With r2SCAN+rVV10, we obtain for monoclinic Ga2 Ir1 O5 (space group C2/c, no. 15) a volume per atom of 9.9 Å³/atom.
Calculations on tetragonal In5 Ni1 V2 (space group P4/mbm, no. 127) with r2SCAN meta-GGA yield a volume per atom of 19.0 Å³/atom.
Calculations on rhombohedral Al4 As4 Ca1 S1 (space group R-3m, no. 166) with r2SCAN meta-GGA yield a volume per atom of 21.4 Å³/atom.
With r2SCAN meta-GGA, we obtain for tetragonal Al18 Cu5 Ga1 La6 (space group P4mm, no. 99) a volume per atom of 19.8 Å³/atom.